Computed values

With PBEsol0, we obtain for rhombohedral SnSb2O6 (space group R3) (ordered R3 structure with 35% unlike-atom pairs) (remark: doubtful: it includes the strain energy of another functional's geometry) an energy relative to the R3 order with 50% unlike pairs of -4.329 meV/atom.